{"formula": "Ta2MoGa2 intermetallic", "sg": "P4/mbm", "xc": "PET-OMAD-S (machine-learned potential)", "mean atomic volume [Å³/atom]": 15.7}